Simulation summary

| crystal | system | theory | net Bader charge of the arsenic atom in the ground state [e] | Bader charge on As in the core-hole state, including the charge of the hole [e] |
|---|---|---|---|---|
| bare (110) face of GaAs | surface As atom (bonded to 3 Ga, and to Al of the adsorbate; 0.2 Å below the adsorbate-free surface's top heavy atom) beside intact adsorbed AlMe2(OiPr), coverage 0.74 per nm² | r²SCAN on r²SCAN+rVV10 geometries | -0.94 | -0.90 |